Calculated properties

r2SCAN+rVV10 gives F-covered Si(100) at 16.9 F atoms/nm², starting from the clean p(2×2) buckled-dimer surface (1.18 nm² supercell) (remark: a rebuilt layer, which a real surface needn't reach; from a provisional projection) a mean F-Si ICOHP (added F bonded to 1 Si) of -8.68 eV and a mean F-Si bond order ICOBI (added F bonded to 1 Si) of 0.68.

r2SCAN+rVV10 predicts that initially clean, siloxane-terminated α-quartz SiO2(0001) with 3.5 O/nm² replaced by F (2 F per O) (1.44 nm² supercell) (remark: a rebuilt layer, which a real surface needn't reach; from a provisional projection) has a mean F-Si ICOHP (added F bonded to 1 Si) of -9.21 eV and a mean F-Si bond order ICOBI (added F bonded to 1 Si) of 0.69.